Computed values

- HgCd4S5 (space group R3m): GGA-PBE lowest optical phonon at the zone centre (negative if imaginary) 22.83 cm⁻¹
- Ge2TeSe (space group R3m): PET-OMat-S (machine-learned potential) lowest optical phonon at the zone centre (negative if imaginary) 42.57 cm⁻¹
- Hf3C2N (space group I4/mmm): PET-OMat-S (machine-learned potential) lowest optical phonon at the zone centre (negative if imaginary) 131.7 cm⁻¹
- GaAgO2 (space group P3m1): MACE-MPA-0 (machine-learned potential) lowest optical phonon at the zone centre (negative if imaginary) 13.97 cm⁻¹
- LuHf2Zr (space group P-6m2): GGA-PBEsol lowest optical phonon at the zone centre (negative if imaginary) 54.35 cm⁻¹
- VNbCO (space group R3m): GGA-PBEsol lowest optical phonon at the zone centre (negative if imaginary) 210.7 cm⁻¹
- Zn2PBr (space group R3m): PET-OMAD-S+D3(BJ) (machine-learned potential) lowest optical phonon at the zone centre (negative if imaginary) 43.40 cm⁻¹
- Ga2CaC2 (space group P2/m): GGA-PBE lowest optical phonon at the zone centre (negative if imaginary) 114.0 cm⁻¹
- Bi2Sb2Se3Te3 (space group C2/m): PBE+D3 lowest optical phonon at the zone centre (negative if imaginary) 39.73 cm⁻¹
- Ni2GeSi (space group Pmn21): SevenNet-0 (machine-learned potential) lowest optical phonon at the zone centre (negative if imaginary) 91.71 cm⁻¹
- CuNi2Co (space group Pmm2): MACE-MPA-0 (machine-learned potential) lowest optical phonon at the zone centre (negative if imaginary) 123.0 cm⁻¹
- Zn2CdSeTe2 (space group P3m1): GGA-PBEsol lowest optical phonon at the zone centre (negative if imaginary) 29.62 cm⁻¹
- CuCo (space group P-6m2): GGA-PBEsol lowest optical phonon at the zone centre (negative if imaginary) 126.2 cm⁻¹
- Ni2CoFe5 (space group Cmm2): MACE-MPA-0 (machine-learned potential) lowest optical phonon at the zone centre (negative if imaginary) 36.88 cm⁻¹
- Co2NiSiGe (space group P3m1): PET-OMat-S (machine-learned potential) lowest optical phonon at the zone centre (negative if imaginary) 134.5 cm⁻¹
- HfTiCSi (space group Pmn21): GGA-PBEsol lowest optical phonon at the zone centre (negative if imaginary) 79.09 cm⁻¹
- Al2InSc2N5 (space group C2/m): GGA-PBEsol lowest optical phonon at the zone centre (negative if imaginary) 161.4 cm⁻¹, mean electronic relative permittivity 7.884, long-wavelength refractive index (mean over directions) 2.808
- GaIn4As2Sb3 (space group R3m): MACE-MPA-0 (machine-learned potential) lowest optical phonon at the zone centre (negative if imaginary) 26.13 cm⁻¹
- Al2CuAg (space group Imm2): GGA-PBE lowest optical phonon at the zone centre (negative if imaginary) 88.87 cm⁻¹
- MoTiC (space group I-4m2): SevenNet-0 (machine-learned potential) lowest optical phonon at the zone centre (negative if imaginary) 131.9 cm⁻¹
- RuWTa2 (space group P4/mmm): GGA-PBEsol lowest optical phonon at the zone centre (negative if imaginary) 100.7 cm⁻¹
- Al2CTe (space group R3m): GGA-PBEsol lowest optical phonon at the zone centre (negative if imaginary) 107.9 cm⁻¹
- CaBa2F6 (space group P-3m1): GGA-PBEsol lowest optical phonon at the zone centre (negative if imaginary) 60.91 cm⁻¹
- ZrHfN2 (space group P-6m2): PET-OMAD-S (machine-learned potential) lowest optical phonon at the zone centre (negative if imaginary) 151.5 cm⁻¹